Computed values

When a (111)-oriented surface of Cs2UBr6 (space group No. 225) (6.4 Å film) is calculated with HISS, the magnetic moment per atom is 0.22 Bohr magnetons per atom. We ran DFT-PBEsol on a (001)-oriented surface of scheelite ErVO4 (8.3 Å film) and found that its magnetic moment per atom is 0.50 Bohr magnetons per atom. When an atomically thin sheet of CrSeI (space group No. 11) (2 layers) is calculated with DFT-HSE06, the magnetic moment per atom is 1.00 Bohr magnetons per atom. When IrCo2Pt (space group No. 166) is calculated with PBEsol+SOC, the magnetic moment per atom is 0.99 Bohr magnetons per atom. We ran DFT-HSE06 on a (100)-oriented surface of BiMnSe3 (space group No. 11) (12.0 Å film) and found that its magnetic moment per atom is 0.80 Bohr magnetons per atom. When a (001)-oriented slab of PtNi2 (about 11 Å thick, with Co for the outermost Ni) is calculated with DFT-PBEsol (remark: doubtful), the magnetic moment per atom is 0.82 Bohr magnetons per atom. When a (110)-oriented surface of RhCo2Ni (space group No. 99) (5.4 Å film) is calculated with DFT-HSE06 (remark: doubtful: the cells may be in different spin or electronic states, so their differences needn't come from the stated change), the magnetic moment per atom is 1.54 Bohr magnetons per atom. When a (100)-oriented slab of MgMnGe (about 8 Å thick, with Zn for the outermost Mg) is calculated with DFT (LDA), the magnetic moment per atom is 0.87 Bohr magnetons per atom.